crystal; symmetry; system; theory; result
C15 LaPt2; Fd-3m; (111) surface, ending in half a plane of La over Pt and, on the other side, ending in half a plane of La over 3 Pt; DFT-r2SCAN; "average surface energy 1.33 J m-2; average of the principal surface stresses (mean of both faces, tension positive) 0.9 N/m"
natrotantite (Ta₄Na₂O₁₁); -; (011̄2)-oriented surface, top layer 0.5 Na (out of NaO), then O, 2 O, Ta, O, Ta, O, Ta, 2 O, O, NaO and TaO and, on the other side, top layer Na₀.₅O (out of NaO), then TaO; DFT-r2SCAN; "average surface energy 1.11 J m-2; occupied surface-state energy relative to the VBM 0.44 eV; average of the principal surface stresses (mean of both faces, tension positive) 0.7 N/m"
MgV6O15; Cm; (201) surface, ending in half a plane of O over Mg and, on the other side, ending in half a plane of O over V; DFT-r2SCAN; "average surface energy 0.32 J m-2; average of the principal surface stresses (mean of both faces, tension positive) -0.6 N/m"
ScTiRu2; Fm-3m; (100) surface, ending in 2 Ru over ScTi and, on the other side, ending in ScTi over 2 Ru; DFT-r2SCAN; "average surface energy 2.76 J m-2; average of the principal surface stresses (mean of both faces, tension positive) 1.4 N/m"
Zr3GeO8; I-42m; (001) surface, ending in 2 O over ZrGe and, on the other side, ending in 2 O over 2 Zr; DFT-r2SCAN; "average surface energy 1.34 J m-2; occupied surface-state energy relative to the VBM 0.27 eV; average of the principal surface stresses (mean of both faces, tension positive) 3.1 N/m"
BaIr₂Cu intermetallic; R3m; (101̄1)-oriented surface, top layer a half-occupied layer of Cu, then Ir and, on the other side, top layer a half-occupied layer of Cu, then Ba; DFT-r2SCAN; "average surface energy 1.54 J m-2; average of the principal surface stresses (mean of both faces, tension positive) 1.1 N/m"
Ga₈As₇N; F4̄3m; (100)-oriented surface, top layer 2 Ga, then As₃N and, on the other side, top layer 2 Ga, then 4 As; DFT-r2SCAN; "average surface energy 0.98 J m-2; average of the principal surface stresses (mean of both faces, tension positive) 0.3 N/m"
zirconium tin nitride (Zr₅Sn₃N); P6₃/mcm; (0001)-oriented surface, top layer Zr₃Sn₃, then Zr₂N and, on the other side, top layer Zr₂N, then Zr₃Sn₃; DFT-r2SCAN; "average surface energy 1.60 J m-2; average of the principal surface stresses (mean of both faces, tension positive) 1.2 N/m"